formula & system & method & remark & quadrupole coupling C_Q of ⁶⁷Zn [MHz] \\
\hline
InGaZnO$_{4}$ in a low-density amorphous state at 5.53 g/cm³ & Zn atom (bonded to 3 O; to 4 O without the defect; 2.58 Å from the defect) at an O vacancy holding two H (charge 0; as two H on metals; the missing O was bonded to 1 In, 1 Ga and 1 Zn; nearest metals Zn at 2.6 Å, In at 2.6 Å, Ga at 2.7 Å, Zn at 2.9 Å and Zn at 3.2 Å) & LAK on r2SCAN geometries & such values missed their lab check; a learned potential made the glass & 46.9 \\